According to r2SCAN+D3(BJ), InTe (space group P-6m2) has a lattice parameter a of 4.318 Å, a cell length c of 17.83 Å, a mass density of 5.594 g/cm3, a ⟨d_NN⟩ of 2.814 Å and an average layer-to-layer distance of 8.914 Å. In the lab, InTe (tetragonal, I4/mcm) shows a density of 6.29 g/cm³.

At the DFT (PBE) level, 2H Cu3Al martensite shows a lattice parameter a of 4.239 Å, a unit-cell parameter b of 5.175 Å, a cell length c of 4.558 Å, a mass density of 7.228 g/cm3, a ⟨d_NN⟩ of 2.582 Å and a shortest nearest-neighbor distance of 2.577 Å.

According to DFT (PBE), Zn3STe2 (space group I-4m2) has a lattice parameter a of 4.204 Å, a cell length c of 17.66 Å, a mass density of 5.145 g/cm3, a ⟨d_NN⟩ of 2.536 Å and a shortest nearest-neighbor distance of 2.438 Å.

At the DFT (PBE) level, Al_Si (next to 4 Hf, 2 Si and 3 Ti) in HfTiSi2 (space group P21/m) (12.5% Al doping) shows a lattice parameter a of 5.185 Å, a unit-cell parameter b of 3.719 Å, a cell length c of 6.789 Å, an average nearest-neighbor distance at the 9-coordinate dopant site of 2.691 Å and a lattice volume change on a per-atom basis of 1.588 %.

According to DFT (PBEsol), Bi substituting for Cd (next to 1 Se and 3 Te) in Cd2SeTe (space group R3m) (1 in 14) has a lattice parameter a of 4.462 Å, a cell length c of 22.18 Å, an average nearest-neighbor distance at the 4-coordinate dopant site of 2.972 Å and a lattice volume change on a per-atom basis of 2.307 %.

According to DFT (LDA), Nb_Zr (site 1 of 2) in Mg3Zr3Tl2 (space group Amm2) (16.7% Nb doping) has a lattice parameter a of 4.806 Å, a unit-cell parameter b of 6.609 Å, a cell length c of 10.42 Å, an average nearest-neighbor distance at the 12-coordinate dopant site of 3.083 Å and a lattice volume change on a per-atom basis of -1.672 %.

At the DFT (PBE) level, TiCuAl2 (space group Imm2) shows a lattice parameter a of 2.739 Å, a unit-cell parameter b of 8.871 Å, a cell length c of 4.969 Å, a mass density of 4.549 g/cm3, a ⟨d_NN⟩ of 2.658 Å and a shortest nearest-neighbor distance of 2.631 Å.

At the DFT (PBEsol) level, Cd_Ga (site 3 of 4) in Li2Ga2AlGe (space group P1) (sublattice concentration 1/8) shows a lattice parameter a of 4.254 Å, a unit-cell parameter b of 7.456 Å, a cell length c of 7.960 Å, an average nearest-neighbor distance at the 7-coordinate dopant site of 2.748 Å and a lattice volume change on a per-atom basis of 1.545 %.

According to PBE+D3(BJ), Se_S in 2H-TaS2 (sublattice concentration 1/16) has a lattice parameter a of 3.309 Å, a cell length c of 12.09 Å, an average nearest-neighbor distance at the 3-coordinate dopant site of 2.605 Å and a lattice volume change on a per-atom basis of 1.013 %.

According to DFT (PBE), Al_Zn (site 3 of 3) in 6H-ZnS (sublattice concentration 1/18) has a lattice parameter a of 3.867 Å, a cell length c of 18.98 Å, an average nearest-neighbor distance at the 4-coordinate dopant site of 2.316 Å and a lattice volume change on a per-atom basis of 1.577 %.

At the DFT (PBE) level, C substituting for N (site 1 of 8) in GeSi5N8 (space group Pm) (1 in 16) shows a lattice parameter a of 7.770 Å, a unit-cell parameter b of 2.949 Å, a cell length c of 7.804 Å, an average nearest-neighbor distance at the 3-coordinate dopant site of 1.845 Å and a lattice volume change on a per-atom basis of 1.340 %.

According to DFT (PBEsol), Cl substituting for O (6-fold site) in Sr2ZrTiO6 (space group I4/m) (1 in 24) has a lattice parameter a of 5.610 Å, a cell length c of 8.322 Å, an average nearest-neighbor distance at the 2-coordinate dopant site of 2.395 Å and a lattice volume change on a per-atom basis of 2.930 %.